* SnPb2SrTe3S (Pm, monoclinic), uniaxial strain ε = -2% along [100]: PBEsol directional harmonic mean hole mass ⟨1/mh*⟩⁻¹ 0.117 m₀, strain energy per atom 1.414 meV atom⁻¹, uniaxial tensile stress (negative in compression) -0.688 GPa